DFT results

Pd$_{5}$B$_{2}$ (#15) / r2SCAN meta-GGA / interband ε2 (0.5 eV): 76 / interband ε2 (0.75 eV): 54 / interband ε2 (1 eV): 36 / interband ε2 (1.25 eV): 31 / interband ε2 (1.5 eV): 27 / interband ε2 (2 eV): 19